Computed values

low-density a-InGaZnO₄ (ρ = 5.53 g/cm³), O atom (bonded to 1 In and 2 Zn at 1.84 to 2.11 Å), defect-free, quenched sample 3; HSE06 on r2SCAN geometries (remark: such values missed their lab check; a learned potential made the glass); quadrupole coupling C_Q of ¹⁷O 4.44 MHz